Simulation summary

HSE06 predicts that a 2D form of GaS has an ionisation energy of 6.86 eV. rVV10 gives a sheet of Bi4SSe5 an ionisation energy of 5.97 eV. PBEsol gives a 2D form of CdGeI₄ an ionisation energy of 5.84 eV. PBEsol predicts that a 2D form of ordered MoS₀.₅Se₁.₅ (+0.75% biaxial strain in its plane) (remark: doubtful) has an ionisation energy of 5.69 eV. HSE06@PBE gives a 2D form of SnS₂ (+0.8% uniaxial strain along a shortest lattice vector) an ionisation energy of 7.39 eV. LDA predicts that a sheet of ZrBr2 (on the lattice of ZrI2) has an ionisation energy of 4.29 eV. LDA predicts that a 2D form of Bi₂Te₃ (+0.75% biaxial strain in its plane) has an ionisation energy of 5.64 eV. PBEsol gives a 2D form of GaIn₃Se₃S (-0.75% biaxial strain in its plane) (remark: doubtful) an ionisation energy of 5.97 eV. r2SCAN gives a 2D form of In₂BaTe₄ an ionisation energy of 5.98 eV. HSE06 gives a sheet of Sc2Sn2S5 an ionisation energy of 5.85 eV. PBEsol predicts that a sheet of WSSe (remark: doubtful) has an ionisation energy of 5.11 eV. LDA predicts that a 2D form of SnGeSb₄Te₈ (+4% biaxial strain in its plane) has an ionisation energy of 5.17 eV. PBE0@PBE gives a 2D form of As₂Se₃ (+2.4% uniaxial strain in its plane, at right angles to a shortest lattice vector, other dimensions held) an ionisation energy of 5.90 eV. HSE06 gives a 2D form of Zr₂Hf₂Se₄Te₃S (+2% uniaxial strain along a shortest lattice vector, other dimensions held) (remark: doubtful: the step to a band edge, which was taken from another method's bands, may not hold here) an ionisation energy of 5.25 eV. r2SCAN gives a 2D form of GeAsSe an ionisation energy of 5.93 eV. PBEsol+D3(BJ) predicts that a 2D form of BiSn₂PCl₂ (remark: doubtful) has an ionisation energy of 4.60 eV. r2SCAN predicts that a 2D form of ordered CdS₀.₅Se₀.₅ has an ionisation energy of 5.13 eV. PBE predicts that a sheet of BN (-2.4% uniaxial strain along a shortest lattice vector) has an ionisation energy of 5.78 eV. LDA gives a sheet of BiSbSe3 (+1% biaxial strain in its plane) an ionisation energy of 5.74 eV. PBE predicts that a sheet of VSeTe (+3% uniaxial strain along a shortest lattice vector) has an ionisation energy of 5.29 eV. rVV10 gives a sheet of BaSb2Te4 an ionisation energy of 5.54 eV. PBE predicts that a 2D form of ordered SnTe₀.₅Se₀.₅ has an ionisation energy of 4.18 eV. LDA predicts that a 2D form of HfBr₂ has an ionisation energy of 4.37 eV. r2SCAN predicts that a 2D form of SnHfS₂Se₂ (+3% biaxial strain in its plane) (remark: doubtful) has an ionisation energy of 6.58 eV.